1. WRuCu (I4mm): HSE density of states within about 0.2 eV of the Fermi level 0.535 states/eV per atom, mean Fermi velocity 3.627 10⁵ m/s
2. IrSnSe4 (P2/m): BEEF-vdW energy of formation -0.31 eV per atom